Computed values

rev-vdW-DF2//r2SCAN+rVV10 predicts that the reaction EtSH → SEt* + H* (by S-H scission; EtSH = ethanethiol) on amorphous Al2O3 with 7.2 OH/nm² (1.11 nm² cell) (remark: r2SCAN+rVV10 missed its lab check on barriers; one patch of a glass that a learned potential made; the slab has a lower form) has an activation barrier from the adsorbed state of 0.64 eV and an ETS relative to the separated reactants of -0.13 eV. HSE06-D3(BJ)//r2SCAN+rVV10 gives the etch step (*O)3SiF + HBr(g) → (*O)2SiBrF + *OH (HBr breaking the Si-O back bond) on amorphous SiO2 with 4.1 OH per nm² (at the Si that starts bonded to F at 1.56, O at 1.61, O at 1.62 and O at 1.63 Å, whose 1.63 Å bond breaks, 1.45 nm² cell) (remark: r2SCAN+rVV10 missed its lab check on barriers; one patch of a glass that a learned potential made; one site of one small amorphous model; the surface is metastable, as it has a lower form) an activation energy from the adsorbed state of 1.31 eV, a TS energy relative to isolated reactants of 0.72 eV and a back-reaction barrier of 1.64 eV. RPBE//r2SCAN+rVV10 predicts that the reaction N-H* + AlMe3 → N-AlMe2* + CH4 (first ligand exchange) on Si(100)-(2×1), with one NH2 and one H on each dimer, and every NH2 on the same side of the row (1.18 nm² cell) (remark: r2SCAN+rVV10 missed its lab check on barriers) has an activation energy from the adsorbed state of 0.95 eV, a TS energy relative to isolated reactants of 0.65 eV and a reverse energy barrier from the product state before desorption of 1.33 eV. rev-vdW-DF2//r2SCAN+rVV10 gives the reaction MoCl5 → MoCl5* (between the inhibitors) at a full inhibitor layer of butanethiol (bound by BuSH → C4H9S* + ½ H2; 5.7 per nm²), less one molecule per cell, on clean (0001) surface of ruthenium (1.57 nm² cell) (remark: not checked against measurements; the adsorbed precursor is ionized, so this holds only at about one per cell; the inhibitors move aside, over an unknown barrier; the top may be a constrained point on the way into the layer) an activation barrier from the adsorbed state of 0.43 eV. optB88-vdW//r2SCAN+rVV10 predicts that the reaction Zr(NMe2)4 → C8H23N4Zr* + H* (by C-H scission; Zr(NMe2)4 = tetrakis(dimethylamido)zirconium) on clean (0001) surface of cobalt (0.84 nm² cell) (remark: r2SCAN+rVV10 missed its lab check on barriers; crowded by its periodic images) has an activation barrier from the adsorbed state of 0.76 eV and an ETS relative to the separated reactants of -1.82 eV. r2SCAN+rVV10 gives the reaction Si-N + H2 → Si-H + H-N of one molecule with one Si-N bond in a-Si3N4 (at the bond with the lowest transition state found) (remark: barely checked against measurements; a learned potential made the glass; probably about 0.2 eV too low, to judge by coupled cluster on molecules) an Ea (from the molecule's lowest state next to the bond) of 0.65 eV. ωB97M-V//r2SCAN+rVV10 predicts that the etch step HCl(g) → Cl (on 1 Ti) + H (on 1 O) (HCl splitting its H-Cl bond, starting over Ti and O) on bare anatase TiO2(101) (1.16 nm² cell) (remark: not checked against measurements) has an activation energy from the adsorbed state of 0.12 eV, a transition state energy with respect to the separated reactants of -0.41 eV and a transition-state energy relative to the final state, ETS − EFS of 0.62 eV. RPBE//r2SCAN+rVV10 gives the reaction AlMe2(OiPr) → C5H12AlO* + H* (by C-H scission, on the surface's metal atoms; AlMe2(OiPr) = isopropoxodimethylaluminium) on bare TiN(100) (1.16 nm² cell) (remark: r2SCAN+rVV10 missed its lab check on barriers) an activation barrier from the adsorbed state of 1.98 eV and an ETS relative to the separated reactants of 1.26 eV. r2SCAN+rVV10 predicts that the reaction NH3(g) → NH2* + H* (dissociative adsorption) at the two atoms of one dimer (bare Ge and bare Ge) on otherwise H-terminated Ge(001)-(2×1) (2.56 nm² cell) (remark: this method missed its lab check on barriers) has an activation energy from the adsorbed state of 1.20 eV, an ETS relative to separated reactants of 0.07 eV and a reverse barrier height Eb,rev of 1.22 eV. HSE06-D3(BJ)//r2SCAN+rVV10 predicts that the reaction SiH2* → SiH* + H* (decomposition of an adsorbed fragment; the group's H moves to a surface Si atom that is bonded to its site) bridging neighbouring atoms of two dimers in one row (Si and Ge) on otherwise unpassivated Si(001)-(2×1) (2.36 nm² cell) (remark: r2SCAN+rVV10 missed its lab check on barriers; a state with two lone dangling bonds may have a lower, spin-polarized form) has a forward reaction barrier, Ea,fwd of 1.02 eV and a reverse barrier height Eb,rev of 0.93 eV. HSE06-D3(BJ)//r2SCAN+rVV10 gives the reaction HfCp(OMe)3 → Hf(C5H5)(OMe)2* + OMe* (HfCp(OMe)3 = (cyclopentadienyl)trimethoxohafnium) on amorphous WO3 with 4.1 OH/nm² (model of the native oxide on W) (1.46 nm² cell) (remark: r2SCAN+rVV10 missed its lab check on barriers; a lower path may exist; a structure isn't fully relaxed; one patch of a glass that a learned potential made; other bonds change too; the adsorbed molecule has a nearly broken bond) an activation barrier from the adsorbed state of 0.34 eV. HSE06-D3(BJ)//r2SCAN+rVV10 with a ωB97M-V cluster correction predicts that the reaction H(g) + CH3* → CH4(g) (abstraction by a radical) at a surface C atom on otherwise H-terminated 4H-SiC(000-1) (a neighbouring C bears H, 0.98 nm² cell) (remark: r2SCAN+rVV10 missed its lab check on barriers) has an activation energy from the adsorbed state of 1.28 eV, a TS energy relative to isolated reactants of 1.31 eV, a reverse energy barrier from the product state before desorption of 2.34 eV and an overall ΔE‡ including the desorption step (greatest rise from any state to any that follows it) of 1.31 eV.